| compound | space group | case | method | remark | result |
|---|---|---|---|---|---|
| amorphous indium zinc oxide with an atomic In:Zn ratio of 1:1 | - | In atom (with a share of the trapped electrons; neighbours O at 2.11, 2.14, 2.26 and 2.46 Å; nearest metal In at 2.83 Å; 1.69 Å from the defect) at an O vacancy with one H 4.6 Å away (charge -1; as H on metal; the missing O was bonded to 3 In and 1 Zn; the metals nearest to the vacant site are In at 1.7 Å, In at 2.3 Å, In at 2.5 Å, In at 2.5 Å and Zn at 3.5 Å) | HSE06 on r²SCAN geometries | such values missed their lab check, which had only other elements; a learned potential made the glass; it may ionize in a larger cell; metals trap two of the electrons, and in HSE06 such forms are almost never as stable as charge +1 | ¹¹⁵In NQCC (C_Q) -172 MHz; asymmetry parameter η of the electric field gradient tensor 0.67 |
| SiH₃SiH₂SiH₂ on Ni-terminated δ-Ni₂Si(100) (b < a < c setting) with 5.7 CO nm⁻² preadsorbed | - | slab area 1.05 × 10⁻¹⁴ cm² per cell | rev-vdW-DF2 | this method missed its lab check on clean surfaces; the layer rearranges into a higher form than its reference, and a lower one may exist; an adsorbate has partly split | ΔΔE_ads vs. clean surface (positive = weaker binding) 2.25 eV |
| cassiterite (stannic oxide) | - | Zn dopant on a Sn site complexed with a Nb dopant on a Sn site, charge +1, spin 1, about C1 symmetry, nucleus: Nb with 6 O at 1.83 to 2.10 Å, part of the defect, 4.89 Å from the atom with the most spin | HSE06 hybrid DFT | transition-metal guests' couplings missed their lab check | isotropic hyperfine parameter a(⁹³Nb) -0.05 MHz; dipolar ⁹³Nb hyperfine coupling T (A∥ = A_iso + 2T) 0.12 MHz |
| adsorbate-free Rh(111) | - | band of the antisymmetric Rh-N stretch of NH bonded to N and two Rh (one mode per cell) at the reacting site after the step N2H4 → NHNH2* + H* (N2H4 dissociates at a bond to H), computational cell 1.0 nm² in area | r²SCAN+rVV10 | such values missed their lab check in r2SCAN+rVV10; the product may have lower forms | ω_harm 376 cm^-1; harmonic frequency ω of the deuterated analog (D for H) 334 cm^-1 |
| B-O bond cleavage in BF₂-OSi(OH)₃ (a borosilicate glass cluster model) by F⁻ in aqueous solution | - | explicit solvation by 3 further H2O, 1 mol dm⁻³ etchant, by an associative mechanism | DLPNO-CCSD(T)/CBS//B3LYP-D4 plus ωB97M-V/SMD solvation | this method missed its lab check; the change with temperature is unreliable; the vibrations don't confirm a saddle | log10(k_Eyring/s⁻¹) per bond at 80 °C with 1 mol/L etchant -1.7 |
| bare Pt(111) substrate | - | ordered monolayer of the sulfonic acid C8H18O3S (R-SO3H → RSO3* + ½ H2, R = octyl) | optB88-vdW on rev-vdW-DF2 geometries | not checked against measurements; a small difference, which magnifies errors; at one density or more, includes a rearrangement of the surface | ΔE per added molecule (3.75 → 4.28 molecules/nm², ΔE < 0 favorable) -2.1 eV; ΔE per added molecule (4.28 → 5.00 molecules/nm², ΔE < 0 favorable) -0.8 eV |
| interfacial Pt in the Cu(111)/N-TaN(0001) coincidence interface (N-terminated TaN, WC structure type) | - | solute coverage 1 atom per 0.66 nm², 4:3 coincidence cell, 30° rotation, TaN strained -0.6% and -0.6% | r2SCAN meta-GGA | this method missed its lab check; an idealized interface, with no sites tried inside the TaN; the fracture surfaces are metastable; the host has moments that may be an artifact | effect of solute on work of separation, per solute atom, Rice-Wang (positive = cohesion-enhancing, negative = embrittling), Cu-side fracture surface carrying the solute -0.15 eV; areal change in interface separation energy caused by the solute, solute left on the Cu surface -0.04 J m-2 |
| the aqueous cleavage of the Si-O bond of Si(CH2CH2CF3)(CH3)2-OSiH3 (a cluster model of a silylated oxide or low-k film) by HF with H3O⁺ | - | 3 further explicit waters, etchant at 1 mol/L, its parts already together, direct path with no adduct | r²SCAN-D4/SMD//B3LYP-D4 | this method missed its lab check | largest free energy barrier at 25 °C measured from the reactants or any preceding minimum 87.7 kJ/mol; log10 of the pseudo-first-order Eyring rate constant per bond in s⁻¹ at 25 °C and 1 mol/L preassociated etchant -2.6 |
| alpha-Al2O3 | R-3c | Na on Al's site, net spin 3 μB at charge +1 and 2 μB at charge 0 | HSE06 hybrid DFT | the spin is unsure; from an extrapolated curve; such values missed their lab check | Franck–Condon energy E_FC in final charge state +1, from the ground-state geometry of initial charge state 0 1.30 eV; S (q = +1, from the q = 0 geometry) 19 |
| 2H-tungsten disulphide | #194 | Ta dopant on a W site complexed with a Cl dopant on a S site, 2H polytype, at the measured lattice, charge 0, atom: Ta with 5 S at 2.42 to 2.43 Å and 1 Cl at 2.50 Å, part of the defect | r2SCAN meta-GGA | - | ground-state q_Bader(Ta) 1.71 e |
| Cl monomer on bare InP(110) | - | - | DFT (PBEsol) | the same calculation in r2SCAN+rVV10 missed its lab check on barriers | surface migration energy by the hopping mechanism, easiest direction 0.283 eV |
| ZB gallium(III) arsenide | - | H interstitial defect complexed with a vacancy on the As sublattice, total magnetic moment 1 μB for q = +1 and 0 μB for q = 0 | DD-r²SCAN | one charge is never the lowest (negative U); one vibration describes it poorly; such barriers missed their lab check, and real ones can be far lower | classical e⁻ capture barrier (CCD curve crossing, q_initial = +1) 0.14 eV |
| H-terminated Si(100)-(2×1) with one H per dimer atom | - | reaction Si-H* + Al(acac)3 → Si-Al(acac)2* + Hacac (ligand exchange on a hydrogen-ended surface), simulation box cross-sectional area: 1.18 nm2 | HSE06-D3(BJ)//r²SCAN+rVV10 | not checked against measurements | adsorption energy prior to reaction (negative values indicate binding) -0.85 eV; E(separated products) − E(separated reactants) 0.92 eV; energy change on going from infinitely separated reactants to surface-bound products, before any desorb 1.18 eV |
| Sn(CH₃)(OH)₂-OSn(OH)₂CH₃ cluster (model of a Sn-oxo resist) undergoing Sn-O bond cleavage by HF₂⁻ in aqueous solution | - | with 3 extra explicit water molecules and 1 M etchant, route where the new group first attaches to the metal | ωB97M-V/C-PCM//B3LYP-D4 | this method missed its lab check; in ωB97M-V/SMD it lies below a neighboring minimum, so is no barrier from that side; includes the metal's uptake of water; the metal may hold too few waters; forms with a further bridge, which can be much lower, were left out | G_rel of the Sn–F bond-forming, H-transfer transition state TS1 (25 °C, zero at separated reactants) -16.7 kJ/mol |
| reaction Ti(N(CH3)2)2Cl2* + SiI3* → Ti(N(CH3)2)2Cl* + SiClI3* on Si/Ti-terminated C54-TiSi2(131) (axes a < b < c) | - | - | harmonic transition-state theory on optB88-vdW//rev-vdW-DF2 | the same calculation in rev-vdW-DF2 missed its lab check on barriers; close to its periodic image, so may depend on the cell's size; the barrier may be far too high, as the top wasn't joined to the reactant; no saddle, as the path falls straight to the products; a reactant or product has no intact minimum | log10 of the forward rate constant in s⁻¹ at 200 °C, per site at unit coverages -1.4; log10 of the forward rate constant in s⁻¹ at 300 °C, per site at unit coverages 1.2; log10 of the forward rate constant in s⁻¹ at 400 °C, per site at unit coverages 3.0 |
| α-cristobalite SiO₂(101) slab terminated by 2.4 Me3SiO and 2.4 OH groups per nm² of surface | - | N atom (in a molecule with no bond to the surface; bonded to 2 C; accepting an H bond from O) of intact adsorbed imidazole, 0.61 nm⁻² coverage | PBEsol ΔSCF on r²SCAN+rVV10 geometries | its lab check passed, but had no case like this; one of several forms of this termination | binding energy E_b of the nitrogen 1s level with respect to the vacuum level of the surface without adsorbates (calibrated to one measured line) 404.00 eV |
| amorphous indium gallium oxide with an atomic In:Ga ratio of 1:5 | - | O atom (neighbours Ga at 1.86 Å (which has 4 O), Ga at 1.92 Å (3 O), Ga at 1.98 Å (5 O); 2.4 Å from the defect) at an O vacancy (charge 0; the missing O was bonded to 1 In and 2 Ga; nearest metals In at 1.4 Å, Ga at 1.5 Å, Ga at 2.5 Å, In at 3.4 Å and Ga at 3.6 Å), broadening = 1 eV, energy calibrated to expt. ZnO peak | r²SCAN with half a core hole | such values missed their lab check; a learned potential made the glass | photon energy at which the O K-edge absorption cross section first reaches 0.25 Mb 532.33 eV; center of gravity of the O K-edge absorption from 528 to 548 eV 539.06 eV; location of the 1st of 2 maxima in the O K-edge absorption cross-section 535.3 eV; absorption peak position E_peak at the O K edge (peak 2 of 2) 541.5 eV |
| m-zirconium dioxide | - | N dopant on an O site complexed with a N dopant on an O site, charge +3, spin 1/2, on the O site with 3 Zr at a mean 2.09 Å and the O site with 3 Zr at a mean 2.09 Å, about C1 symmetry, nucleus: O with 4 Zr at 2.15 to 2.27 Å, 2.99 Å from the atom with the most spin | PBEsol on HSE06 geometries | the sign means little, as η is near 1 | oxygen-17 quadrupole coupling constant (QCC) -0.53 MHz |
| clean β-Si₃N₄ (0001) surface after reconstruction | - | one impact of a neutral 25 eV He atom, target at 0 K, bombarded at normal incidence, line of incidence 1.78 Å from N (0.8 Å below the surface) and 0.46 Å from Si (1.9 Å below), depth zero at the highest host atom, negative on the vacuum side | r²SCAN molecular dynamics | the pseudopotentials make the closest collision's repulsion too low; one trajectory, not a mean | instantaneous depth of the bombarding particle 11.3 fs into the trajectory 1.41 angstrom; instantaneous depth of the bombarding particle 13.9 fs into the trajectory 1.37 angstrom; instantaneous depth of the bombarding particle 21 fs into the trajectory 1.07 angstrom; instantaneous depth of the bombarding particle 28.6 fs into the trajectory 0.48 angstrom; instantaneous depth of the bombarding particle 35.6 fs into the trajectory -0.66 angstrom; instantaneous depth of the bombarding particle 42.5 fs into the trajectory -1.82 angstrom |
| layered hexagonal phase of GaN containing calcium at 16.7% and titanium at 16.7% of the cation sites, constrained to stay flat | - | ε_xx = ε_yy = 0% referred to the wurtzite phase's (0001) plane, one SQS realization, Ga₃₂Ca₈Ti₈N₄₈ | HSE06 on r²SCAN+rVV10 geometries | not checked against measurements | valence-band maximum (VBM) position vs. that of the WZ film, with energies lined up at the anions 0.19 eV; bottom of the conduction band relative to that in the wurtzite film after aligning at the anion sites -0.13 eV |
| cubic hafnium mononitride | #225 | vacancy-mediated migration of Ga, replacing hafnium, with a hafnium-site vacancy as its partner | RPBE on r²SCAN geometries | not checked against measurements | solute–vacancy binding energy (positive = attractive) 0.20 eV |
| ferroelectric lithium tantalate | - | Ga dopant on a Ta site | r²SCAN with HSE06 band edges | the host's gap is unsure; the carriers probably lie mostly on the host's atoms | (3+/2+) level relative to the valence band maximum 1.11 eV; (3+/2+) level's depth below the conduction band minimum 4.33 eV; (2+/2-) level relative to the valence band maximum 1.35 eV; (2+/2-) level's depth below the conduction band minimum 4.08 eV |
| InSb (F-43m) at a substitutional Zn doping level of 9.0×10²⁰ cm⁻³ (In-site dopant fraction x = 6.25%) | - | regular array of uncharged dopant atoms, r2SCAN+rVV10-optimized cell of the undoped host, spin-orbit effects omitted | r2SCAN meta-GGA | the same calculation in HSE06 missed its lab check | theoretical doping-induced band gap change between the host-like band edges 0.006 eV |
| Ti(OH)₃-NHTi(OH)₃ + H₂O₂ reaction (aq, Ti–N cleavage, O–O retained, cluster model of oxidized Ti nitride surface) | - | with 3 extra explicit water molecules and 1 M etchant, route where the new group first attaches to the metal | ωB97M-V/SMD//B3LYP-D4 | this method missed its lab check; the metal has fewer neighbors than in many solids, so may react far more easily than its film; the metal may hold too few waters; ωB97M-V's barriers on metals are below measured ones; forms with a further bridge, which can be much lower, were left out | gas-phase electronic contribution to ΔG‡ at 25 °C 36.9 kJ/mol; solvation part of ΔG_act (continuum model, T = 25 °C) 10.2 kJ/mol; zero-point energy contribution to the Gibbs free energy of activation at 25 °C -13.6 kJ/mol; thermal contribution to the activation enthalpy (excluding zero-point energy) at 25 °C 1.2 kJ/mol; −TΔS contribution to ΔG‡ at 25 °C -3.0 kJ/mol |
| amorphous indium gallium oxide with an atomic In:Ga ratio of 1:1 | - | O atom (bonded to 2 In and 2 Ga; 2.78 Å from the defect) at interstitial H (charge -1; as H on metal; nearest metals Ga at 1.7 Å, In at 1.9 Å, Ga at 2.9 Å, Ga at 3.0 Å and In at 3.5 Å) | LAK on r²SCAN geometries | such values missed their lab check; a learned potential made the glass; usually not the lowest form at this charge | ¹⁷O C_Q -2.49 MHz |
| an intermediate of the gas-phase ligand exchange PtF6 + SiH3N(CH3)2 → Pt(N(CH3)2)F5 + SiH3F | - | triplet, whose only reacting bonds are the old Pt-F and the new Si-F | PBE0-D3(BJ)//ωB97X-D3(BJ) | not checked against measurements; strong spin-orbit coupling is left out | relative enthalpy ΔH at 298 K (isolated reactants taken as zero) -249.0 kJ/mol |
| aqueous cleavage of the Si-C bond of Si(OH)2-CH2 in the ring Si(OH)2CH2(SiH2CH2)2 (a cluster model of SiC or SiCO) by HF2⁻ | - | explicit solvation by 3 further H2O, 1 mol dm⁻³ etchant, by an associative mechanism | ωB97M-V/SMD//B3LYP-D4 | this method missed its lab check | ΔE_elec of the reactant complex vs. separated reactants -49.6 kJ/mol; ΔE_elec of TS1 (Si-F formation) vs. separated reactants 4.2 kJ/mol; E_el(adduct intermediate) − E_el(separated reactants) -8.2 kJ/mol; electronic energy of the second transition state (Si–C bond breaking with 3 hydrogen transfers) with respect to the isolated reactants 88.0 kJ/mol; electronic energy change from the isolated reactants to the product complex -144.9 kJ/mol |
| reaction RhF6* → RhF5* + F* on Si-terminated MnP-type RhSi(011) (axes b < a < c) precovered with 10.1 F per nm² | - | slab area 1.58 × 10⁻¹⁴ cm² per cell | harmonic transition-state theory on rev-vdW-DF2 | this method missed its lab check on clean surfaces' barriers; the surface itself rearranges; it may split as it lands; the layer has a lower arrangement that the search missed; the saddle has no imaginary mode on a rigid slab; a structure isn't fully relaxed; the layer rearranges into a higher form than its reference, and a lower one may exist; may include a further rebuilding of the surface; may be too fast, as any rise to the separated fragments isn't counted | log10 of the forward rate coefficient in s⁻¹ at 200 °C 9.8; log10 of the forward rate coefficient in s⁻¹ at 300 °C 10.4; log10 of the forward rate coefficient in s⁻¹ at 400 °C 10.9 |
| HfO₂ (amorphous, 6.7 surface OH per nm²) | - | Si atom (in I3Si; bonded to 3 I, and to O of the surface) of reacted SiI4 (split into I3Si (on O) and I (on Hf)), 0.84 nm⁻² coverage | PBEsol ΔSCF on r²SCAN+rVV10 geometries | not checked against measurements; one small patch, and a learned potential made the glass; other products may be lower | shift in Si 2p3/2 core ionisation energy relative to silicon attached to 4 I in SiI₄ gas -2.02 eV |
| cubic BN (F-43m) with C on 1.56% of the B sites (1.3×10²¹ cm⁻³) | - | periodic array of neutral dopants, at the undoped r2SCAN lattice, site symmetry 3m, no spin-orbit coupling | HSE06 on r²SCAN geometries | not checked against measurements | doping-induced shift of the lowest level of the split conduction band edge (minority spin) -0.305 eV; minority-spin spectral weight of the lowest CBM sublevel 27 %; shift due to doping of the second-lowest minority-spin level arising from the splitting of the conduction band minimum (CBM) 0.022 eV; minority-spin spectral weight of the second-lowest level of the split conduction band edge 66 % |
| hexagonal rhenium | #194 | freestanding 2.95-nm-thick (101̄1)-oriented thin film, 28 atomic layers thick, outermost Re layer on each side 0.35 Å from the subsurface layer before relaxation | PBEsol on rescaled r²SCAN geometries | - | N(E_F) 0.800 states/(eV atom) |
| wurtzite aluminum nitride | - | N interstitial complexed with a Ga dopant on an Al site, charge +3, C1 symmetry, local vibrational mode: the only one, mainly a stretch of N-N | r2SCAN meta-GGA | the structure may be metastable in r2SCAN | ν_harm(¹⁵N) − ν_harm(¹⁴N) for isotopic substitution of the defect N -34.2 cm^-1; ¹⁴N → ¹⁵N isotope shift of the harmonic frequency for an N atom 1.13 Å from the defect N atom -37.5 cm^-1 |